First-principles data

Task: estimate the DFT-r2SCAN result for Re on Si's site at the perfect 60° dislocation in Si [Fd-3m] (Burgers vector 1/2⟨110⟩, line along ⟨110⟩, glide plane (111), core structure: glide set, with a 5/7 ring and its core atoms paired along the line, one defect per 15.4 Å of line) (remark: this method missed its lab check; the clean dislocation would itself be charged).
Answer: binding energy to the dislocation (positive if they attract, charge -1) 0.91 eV